Calculated properties

r2SCAN gives CsCuCrF₆ (P4₁) (remark: the magnetic order is undecided) a largest atomic moment of 2.36 μB, a magnetisation of 0.00 T and a lead of parallel spins over the best other order of -11 meV per magnetic atom.